Simulation summary

With GGA-PBE, we obtain for ordered ZrGa1.5Al1.5 in I-4m2 (biaxial ε_∥ = +0.8%, (001) plane) a calculated electronic band gap of 0.00 eV. Calculations on AgCl6Cs2In double perovskite in Fm-3m (biaxial ε_∥ = +3%, (001) plane) with GGA-PBE yield a calculated electronic band gap of 1.09 eV.